Relaxed structures from a DFT study of the ligand transfer F* + B(CH3)3 → CH3* + BF(CH3)2, which hands CH3 to a top Hf atom (originally bonded to 5 F and 1 O) on amorphous HfO2 with 6.7 F per nm²

They can include metastable forms and reference structures, such as a clean host or a free molecule. Learned potentials proposed many of the starting structures, and made any amorphous part.

A slab (BC3F8H15Hf28O55), relaxed in r2SCAN+rVV10 with the first 49 atoms held:
110
Lattice="11.0452 0 0 -0.3012 10.8186 0 0 0 27.5" pbc="T T F"
H 3.936 6.808 6
O 4.147 7.473 6.655
H 0.503 1.544 7.021
H 2.618 3.776 7.005
O 1.034 0.885 7.479
O 1.971 3.436 7.627
H 6.892 8.544 7.691
O 1.544 9.102 7.869
O 9.528 8.735 8.066
Hf 3.057 7.979 8.209
H 4.377 10.627 8.22
O 2.018 6.307 8.3
O 4.565 9.685 8.312
O 6.901 8.257 8.61
Hf -0.088 9.996 8.559
O 10.165 4.413 8.75
Hf 2.333 1.742 8.914
O 4.261 1.958 8.916
Hf 1.026 4.792 8.981
H 6.879 6.044 8.958
O 9.872 0.572 9.287
O 6.962 5.309 9.578
O 7.571 2.533 9.751
Hf 8.725 8.243 9.782
O 1.72 0.124 9.932
Hf 5.617 9.168 10.042
O 1.548 3.061 10.13
Hf 8.717 4.309 10.109
O 3.958 7.954 10.117
Hf 5.618 2.347 10.356
O 9.403 6.454 10.389
O 10.53 9.066 10.431
O 5.564 0.263 10.567
Hf 8.797 1.012 10.78
O 7.66 9.826 10.836
O 0.983 5.385 10.872
O 5.046 4.194 10.951
O 6.887 7.56 10.973
O 9.74 2.813 11.215
Hf 6.206 5.764 11.69
O 1.466 8.172 11.661
Hf 0.733 10.249 11.7
Hf -0.152 6.857 11.828
Hf 0.517 3.438 11.92
O 7.726 4.499 11.956
O 4.279 2.079 12.061
O 6.846 1.814 12.203
Hf 3.387 7.977 12.179
O 5.192 9.052 12.168
O 9.959 0.184 12.254
O 0.986 1.502 12.349
O 4.185 6.146 12.365
Hf 5.153 0.312 12.645
O 10.294 5.044 12.61
O 2.781 10.188 12.565
Hf 7.386 8.711 12.745
Hf 4.031 3.96 12.809
O 9.404 8.121 12.809
O 2.046 4.105 13.191
O 6.865 6.84 13.39
O 6.702 10.463 13.532
Hf 7.38 3.173 13.623
O 5.772 4.381 13.655
O 0.425 9.899 13.721
O 0.398 6.858 13.929
Hf 10.742 1.071 13.984
O -0.05 3.15 14.247
O 2.965 8.104 14.234
O 8.798 1.769 14.31
O 4.402 0.199 14.529
O 3.793 2.765 14.552
Hf 10.29 5.129 14.594
Hf 2.224 10.119 14.745
O 8.301 4.734 14.762
Hf 10.136 8.607 14.756
O 7.882 8.674 14.922
O 1.529 1.199 15.027
O 6.455 1.888 15.134
Hf 1.912 3.317 15.131
Hf 7.83 0.211 15.203
Hf 7.496 6.616 15.25
O 9.548 10.511 15.314
O 3.294 5.221 15.387
Hf 1.894 6.866 15.403
O 9.488 6.82 15.619
F 5.478 7.172 15.727
O 0.835 5.029 15.846
Hf 4.609 1.634 15.939
O 0.937 8.62 15.863
F 5.906 10.528 16.468
F 3.004 10.813 16.616
F 5.201 3.653 16.662
Hf 4.625 5.589 16.775
F 2.871 2.658 16.878
F 6.778 5.653 16.949
F 3.159 7.127 17.051
H 8.226 1.567 17.281
H 8.63 10.747 17.542
C 8.162 0.637 17.88
B 6.681 0.036 18.105
H 5.716 2.125 18.096
H 6.977 8.699 18.296
H 4.541 0.771 18.404
C 5.577 1.119 18.522
F 4.235 5.329 18.613
H 5.275 9 18.686
C 6.285 9.414 18.757
H 8.532 0.961 18.857
H 5.652 1.323 19.595
H 6.541 9.446 19.821

A slab (BC3F8H15Hf28O55), relaxed in r2SCAN+rVV10 with the first 49 atoms held:
110
Lattice="11.0452 0 0 -0.3012 10.8186 0 0 0 27.5" pbc="T T F"
H 3.936 6.808 6
O 4.147 7.473 6.655
H 0.503 1.544 7.021
H 2.618 3.776 7.005
O 1.034 0.885 7.479
O 1.971 3.436 7.627
H 6.892 8.544 7.691
O 1.544 9.102 7.869
O 9.528 8.735 8.066
Hf 3.057 7.979 8.209
H 4.377 10.627 8.22
O 2.018 6.307 8.3
O 4.565 9.685 8.312
O 6.901 8.257 8.61
Hf -0.088 9.996 8.559
O 10.165 4.413 8.75
Hf 2.333 1.742 8.914
O 4.261 1.958 8.916
Hf 1.026 4.792 8.981
H 6.879 6.044 8.958
O 9.872 0.572 9.287
O 6.962 5.309 9.578
O 7.571 2.533 9.751
Hf 8.725 8.243 9.782
O 1.72 0.124 9.932
Hf 5.617 9.168 10.042
O 1.548 3.061 10.13
Hf 8.717 4.309 10.109
O 3.958 7.954 10.117
Hf 5.618 2.347 10.356
O 9.403 6.454 10.389
O 10.53 9.066 10.431
O 5.564 0.263 10.567
Hf 8.797 1.012 10.78
O 7.66 9.826 10.836
O 0.983 5.385 10.872
O 5.046 4.194 10.951
O 6.887 7.56 10.973
O 9.74 2.813 11.215
Hf 6.206 5.764 11.69
O 1.466 8.172 11.661
Hf 0.733 10.249 11.7
Hf -0.152 6.857 11.828
Hf 0.517 3.438 11.92
O 7.726 4.499 11.956
O 4.279 2.079 12.061
O 6.846 1.814 12.203
Hf 3.387 7.977 12.179
O 5.192 9.052 12.168
O 9.957 0.185 12.262
O 0.987 1.502 12.346
O 4.185 6.146 12.36
O 10.292 5.047 12.609
O 2.789 10.201 12.588
Hf 5.149 0.306 12.659
Hf 7.385 8.712 12.737
Hf 4.03 3.966 12.796
O 9.412 8.121 12.8
O 2.047 4.122 13.176
O 6.854 6.841 13.393
O 6.677 10.443 13.522
Hf 7.375 3.16 13.631
O 5.766 4.371 13.66
O 0.433 9.9 13.718
O 0.395 6.866 13.929
Hf 10.751 1.078 13.987
O -0.042 3.161 14.237
O 2.972 8.103 14.231
O 8.818 1.797 14.321
O 3.777 2.77 14.539
O 4.446 0.156 14.589
Hf 10.28 5.137 14.59
O 8.293 4.746 14.755
Hf 10.14 8.613 14.75
Hf 2.226 10.123 14.754
O 7.904 8.68 14.888
O 1.544 1.203 15.018
O 6.433 1.842 15.143
Hf 1.894 3.343 15.115
Hf 7.874 0.183 15.183
Hf 7.497 6.624 15.247
O 9.583 10.52 15.331
O 3.3 5.226 15.373
Hf 1.895 6.87 15.396
O 9.487 6.827 15.618
F 5.478 7.189 15.743
O 0.83 5.042 15.838
Hf 4.582 1.685 15.933
O 0.957 8.632 15.86
F 3.302 0.04 16.646
F 5.197 3.639 16.686
Hf 4.622 5.589 16.773
F 2.808 2.731 16.869
F 6.769 5.641 16.932
F 6.826 10.664 16.941
F 3.143 7.112 17.052
H 4.904 9.158 17.744
H 5.817 1.151 17.955
H 4.306 2.094 18.433
C 4.951 1.232 18.634
F 4.215 5.317 18.605
C 4.661 9.336 18.797
B 3.884 10.692 18.933
H 4.114 8.471 19.175
H 1.821 9.95 19.161
H 5.632 9.393 19.301
H 2.237 0.882 19.453
H 5.454 1.523 19.565
C 2.454 10.746 19.562
H 2.542 10.535 20.636

A slab (BC3F8H15Hf28O55), relaxed in r2SCAN+rVV10 with the first 49 atoms held:
110
Lattice="11.0452 0 0 -0.3012 10.8186 0 0 0 27.5" pbc="T T F"
H 3.936 6.808 6
O 4.147 7.473 6.655
H 0.503 1.544 7.021
H 2.618 3.776 7.005
O 1.034 0.885 7.479
O 1.971 3.436 7.627
H 6.892 8.544 7.691
O 1.544 9.102 7.869
O 9.528 8.735 8.066
Hf 3.057 7.979 8.209
H 4.377 10.627 8.22
O 2.018 6.307 8.3
O 4.565 9.685 8.312
O 6.901 8.257 8.61
Hf -0.088 9.996 8.559
O 10.165 4.413 8.75
Hf 2.333 1.742 8.914
O 4.261 1.958 8.916
Hf 1.026 4.792 8.981
H 6.879 6.044 8.958
O 9.872 0.572 9.287
O 6.962 5.309 9.578
O 7.571 2.533 9.751
Hf 8.725 8.243 9.782
O 1.72 0.124 9.932
Hf 5.617 9.168 10.042
O 1.548 3.061 10.13
Hf 8.717 4.309 10.109
O 3.958 7.954 10.117
Hf 5.618 2.347 10.356
O 9.403 6.454 10.389
O 10.53 9.066 10.431
O 5.564 0.263 10.567
Hf 8.797 1.012 10.78
O 7.66 9.826 10.836
O 0.983 5.385 10.872
O 5.046 4.194 10.951
O 6.887 7.56 10.973
O 9.74 2.813 11.215
Hf 6.206 5.764 11.69
O 1.466 8.172 11.661
Hf 0.733 10.249 11.7
Hf -0.152 6.857 11.828
Hf 0.517 3.438 11.92
O 7.726 4.499 11.956
O 4.279 2.079 12.061
O 6.846 1.814 12.203
Hf 3.387 7.977 12.179
O 5.192 9.052 12.168
O 9.941 0.186 12.271
O 0.972 1.494 12.348
O 4.182 6.144 12.362
O 10.296 5.043 12.607
O 2.769 10.193 12.585
Hf 5.163 0.323 12.651
Hf 7.388 8.706 12.746
Hf 4.038 3.96 12.818
O 9.402 8.118 12.822
O 2.053 4.094 13.189
O 6.859 6.836 13.389
O 6.705 10.459 13.522
Hf 7.391 3.179 13.608
O 5.777 4.397 13.661
O 0.41 9.89 13.73
O 0.401 6.857 13.932
Hf 10.734 1.061 13.998
O -0.042 3.143 14.236
O 2.977 8.084 14.233
O 8.799 1.779 14.34
O 3.794 2.728 14.55
O 4.448 0.114 14.552
Hf 10.299 5.13 14.591
O 8.314 4.734 14.748
Hf 10.124 8.61 14.772
Hf 2.226 10.107 14.751
O 7.856 8.662 14.926
O 1.546 1.171 15.012
O 6.406 1.911 14.983
Hf 1.909 3.299 15.131
Hf 7.79 0.234 15.192
Hf 7.49 6.595 15.242
O 3.314 5.158 15.384
Hf 1.912 6.852 15.404
O 9.512 10.508 15.351
O 9.483 6.817 15.62
O 0.851 5.029 15.83
F 5.478 7.115 15.773
Hf 4.636 1.604 15.915
O 0.958 8.609 15.865
F 3.353 0.022 16.642
F 6.435 0.171 16.73
F 5.206 3.505 16.806
Hf 4.642 5.492 16.784
F 2.853 2.643 16.88
F 6.779 5.536 16.899
H 10.619 2.852 17.079
F 3.174 7.044 17.056
H 0.055 1.131 17.246
C 10.924 2.065 17.781
H 10.041 1.898 18.416
H 0.906 4.689 18.438
F 4.287 5.311 18.636
B 1.045 2.47 18.771
H 1.94 0.414 18.923
C 1.205 3.967 19.202
C 1.851 1.338 19.496
H 2.196 4.227 19.575
H 2.843 1.661 19.82
H 0.511 4.121 20.043
H 1.307 1.085 20.417

A slab (CF7H9Hf28O55), relaxed in r2SCAN+rVV10 with the first 49 atoms held:
100
Lattice="11.0452 0 0 -0.3012 10.8186 0 0 0 27.5" pbc="T T F"
H 3.936 6.808 6
O 4.147 7.473 6.655
H 0.503 1.544 7.021
H 2.618 3.776 7.005
O 1.034 0.885 7.479
O 1.971 3.436 7.627
H 6.892 8.544 7.691
O 1.544 9.102 7.869
O 9.528 8.735 8.066
Hf 3.057 7.979 8.209
H 4.377 10.627 8.22
O 2.018 6.307 8.3
O 4.565 9.685 8.312
O 6.901 8.257 8.61
Hf -0.088 9.996 8.559
O 10.165 4.413 8.75
Hf 2.333 1.742 8.914
O 4.261 1.958 8.916
Hf 1.026 4.792 8.981
H 6.879 6.044 8.958
O 9.872 0.572 9.287
O 6.962 5.309 9.578
O 7.571 2.533 9.751
Hf 8.725 8.243 9.782
O 1.72 0.124 9.932
Hf 5.617 9.168 10.042
O 1.548 3.061 10.13
Hf 8.717 4.309 10.109
O 3.958 7.954 10.117
Hf 5.618 2.347 10.356
O 9.403 6.454 10.389
O 10.53 9.066 10.431
O 5.564 0.263 10.567
Hf 8.797 1.012 10.78
O 7.66 9.826 10.836
O 0.983 5.385 10.872
O 5.046 4.194 10.951
O 6.887 7.56 10.973
O 9.74 2.813 11.215
Hf 6.206 5.764 11.69
O 1.466 8.172 11.661
Hf 0.733 10.249 11.7
Hf -0.152 6.857 11.828
Hf 0.517 3.438 11.92
O 7.726 4.499 11.956
O 4.279 2.079 12.061
O 6.846 1.814 12.203
Hf 3.387 7.977 12.179
O 5.192 9.052 12.168
O 9.942 0.186 12.271
O 0.973 1.496 12.354
O 4.181 6.144 12.36
O 10.299 5.04 12.611
O 2.767 10.194 12.584
Hf 5.161 0.323 12.651
Hf 7.389 8.705 12.745
Hf 4.037 3.96 12.815
O 9.403 8.116 12.821
O 2.05 4.092 13.187
O 6.85 6.84 13.395
O 6.704 10.459 13.515
Hf 7.39 3.18 13.608
O 5.776 4.397 13.659
O 0.41 9.893 13.732
O 0.401 6.853 13.933
Hf 10.735 1.062 14.001
O 2.975 8.085 14.23
O 8.799 1.779 14.342
O -0.042 3.143 14.256
O 3.798 2.723 14.54
O 4.446 0.107 14.552
Hf 10.302 5.13 14.596
O 8.316 4.737 14.744
Hf 10.126 8.613 14.774
Hf 2.224 10.103 14.757
O 7.865 8.671 14.92
O 1.536 1.173 15.031
O 6.404 1.904 14.975
Hf 1.919 3.302 15.13
Hf 7.788 0.229 15.186
Hf 7.493 6.602 15.247
O 3.308 5.154 15.372
Hf 1.917 6.847 15.404
O 9.515 10.516 15.361
O 9.485 6.821 15.626
O 0.849 5.022 15.849
F 5.529 7.171 15.844
Hf 4.632 1.599 15.911
O 0.959 8.607 15.864
F 3.356 0.015 16.644
F 6.442 0.172 16.732
Hf 4.667 5.474 16.747
F 5.223 3.492 16.807
F 2.87 2.633 16.869
F 6.8 5.511 16.894
F 3.202 7.069 17.015
H 3.054 4.912 18.916
C 4.093 5.256 18.85
H 4.72 4.521 19.364
H 4.147 6.207 19.39
